Simulation summary

Formula & Symmetry & Method & Result \\
\hline
CrTiP & No. 62 & r2SCAN & unsigned quadrupole coupling constant (QCC) of Cr 7.74 MHz; highest pure quadrupole resonance frequency of chromium 3.91 MHz; principal EFG component V$_{zz}$ at the P site 0.98 ×10²¹ V/m²; quadrupole asymmetry parameter for phosphorus 0.84 \\
Rh2InSi & Cmcm & r2SCAN & DOS at the Fermi level 0.30 per eV per atom \\